Computed values

Formula, Space group, Method, Mixing energy relative to ZnInAsTe and ZnInPTe in the R3m structure [meV atom⁻¹]
Zn₃In₃AsP₂Te₃, Cm, vdW-DF2, 0.235